With PET-OMat-S (machine-learned potential), we obtain for orthorhombic HfTiW [Imma] (remark: without LO-TO splitting) a highest phonon wavenumber at q = 0 (without LO–TO splitting) of 319 cm⁻¹.

Calculations on MgAs2O6 [P-31m] (-1.6% uniaxial strain along [11-20]) with SevenNet-l3i5 (machine-learned potential) (remark: without LO-TO splitting) yield a highest phonon wavenumber at q = 0 (without LO–TO splitting) of 702 cm⁻¹.

With PET-OMat-S+D3(BJ) (machine-learned potential), we obtain for trigonal Zr3SSe5 [P3m1] (-1% isotropic strain within the (0001) plane) (remark: without LO-TO splitting) a highest phonon wavenumber at q = 0 (without LO–TO splitting) of 325 cm⁻¹.

Calculations on tetragonal YPt3Ge [P4mm] with PBEsol (remark: without LO-TO splitting) yield a highest phonon wavenumber at q = 0 (without LO–TO splitting) of 302 cm⁻¹.